DFT results

Q: What does PBE+D3(BJ) give for a two-dimensional structure of HfSnSe2Te2 in Pm, no. 6 (1 ML) (remark: doubtful)?
A: The electron work function is 5.33 eV.

Task: estimate the LDA result for the (110) surface of ordered W0.2Mo0.8 in I4/m, no. 87 (d_slab = 4.9 Å).
Answer: electron work function 4.20 eV

Task: estimate the PBE result for the (010) surface of IrNiSi2 in Pmc21, no. 26 (d_slab = 11.9 Å).
Answer: electron work function 4.68 eV

Q: What does r2SCAN give for the (11-20) surface of Nb4C3 in R-3m (6.2 Å film)?
A: The electron work function is 3.55 eV.

Task: estimate the WC result for a (001) thin film of ScN (scandium(III) nitride) (thickness t ≈ 14 Å).
Answer: electron work function 3.62 eV

Q: What does PBEsol give for the (010) surface of CrFeAs2 in Pmc21, no. 26 (d_slab = 6.0 Å)?
A: The electron work function is 3.90 eV.

Task: estimate the PBE result for the (100) surface of TiPtSi2 in Pmn21, no. 31 (d_slab = 7.1 Å).
Answer: electron work function 3.79 eV

Task: estimate the r2SCAN result for a (11-20) thin film of ZrWC2 (film thickness ~9 Å, plane indexed on the ordered lattice, Mo replacing the outermost W atoms).
Answer: electron work function 3.73 eV